First-principles data

We ran r2SCAN+rVV10, for the best-conducting or the mean polarisation on La3Mg2N4 in R-3m and found that its photon energy at which the imaginary part of the interband dielectric function reaches 1 (highest-conductivity polarization or polarization average) is 0.90 eV and its lowest plasmon energy for the electric field along the most conductive direction or averaged over directions is 1.59 eV.
When TiGe7O16 in Cmmm is calculated with DFT-HSE06, the ΔHf is -1.88 eV/atom.
When GeSi₂N₄ in No. 9 is calculated with Boltzmann equation in the hybrid HSE06, the wave-like tunneling fraction of κL at 300 K from the Boltzmann transport equation with HSE06 is 0.00 %, the κL anisotropy (max/min) at 300 K from the HSE06 phonon BTE is 1.27, the κL along the lowest-κL direction (HSE06, 300 K) is 74.5 W/mK, the mean ratio of phonon linewidth to phonon frequency at 300 K from the Boltzmann equation with HSE06 force constants is 0.20 % and the average lattice thermal conductivity at 300 K from the Boltzmann transport equation (HSE06) is 82.44 W/mK.
When LiScRhH₆ in No. 216 (spin-orbit: if heavy) is calculated with r2SCAN with the coupling to phonons, the Sommerfeld constant from r2SCAN with any spin-orbit coupling correction included is 5.58 mJ/(mol K²).